Calculated properties

Li3Cu3Nb2S8 (space group I2_13, no. 199) / an independent-particle absorption spectrum (r2SCAN, shifted to HSE06's gap) / optical birefringence at 589 nm 0.000